Calculated properties

When the aqueous cleavage of the Si-H bond of SiH(SiH3)2-H (a cluster model of silicon) by OH⁻ with N(CH3)4⁺ (3 extra explicit H2O, [preassociated etchant] = 1 M, associative mechanism) is calculated with ωB97M-V/C-PCM//B3LYP-D4 (remark: this method missed its lab check; no saddle was found, so a constrained structure stands in for it), the G_rel(TS2) at 25 °C (Si–H bond rupture, isolated reactants = 0) is 59.4 kJ/mol.